Crystal & Space group & Case & Method & Remark & Result \\
\hline
Ni₂PtMn & R-3m & - & DFT-LDA & not the ground state & net magnetic moment μ 0.62 μ_B/atom \\
W3MoSe8 & Pmm2 & -1.6% uniaxial strain along [100] & HSE06@PBE & - & calculated lowest direct band-gap energy E_dir 1.497 eV \\
Al₄As₃Sb & Pmm2 & - & DFT-LDA & - & shear modulus (VRH average) 39.71 GPa; E_Hill 99.93 GPa \\
Pt₂Co₃Fe₃ & Pmmm & +1.5% [100] uniaxial strain & DFT (PBEsol) & doubtful & applied uniaxial stress (σ > 0 for tension) 2.379 GPa \\
Hf₂PbBaO₆ & Pmm2 & - & MS2 & doubtful & hole effective mass mh* harmonically averaged over directions 1.587 mₑ \\
Sn₄La₃ & Cmcm & -0.75% [010] uniaxial strain & MACE-MPA-0 (machine-learned potential) & - & energy difference ΔE with respect to the unstrained lattice 0.394 meV per atom; applied uniaxial stress (σ > 0 for tension) -0.549 GPa \\
CoRu & P4/nmm & on the lattice of CoFe & WC & - & electronic density of states near the Fermi level (within about 0.2 eV) 1.283 states/eV per atom; Fermi-surface average of vF 3.972 10⁵ m/s \\
NaLaW2O8 & I-4 & +2% uniaxial strain along [001] & r2SCAN+rVV10 & - & me* 1.77 mₑ \\
ZnCuO₂ & P4/nmm & - & SCAN & - & electronic density of states near the Fermi level (within about 0.4 eV) 0.281 states/eV per atom \\
Sr2ZrTiO6 & P4/mcc & - & MACE-MPA-0 (machine-learned potential) & - & heat of formation -3.32 eV/atom \\
ScBN2 & P-3m1 & on the lattice of AlBN2 & DFT-LDA & doubtful & electronic density of states near the Fermi level (within about 0.2 eV) 0.490 states/eV per atom \\
In₃PAs₂ & Imm2 & - & DFT (PBEsol) & - & incompressibility 59 GPa \\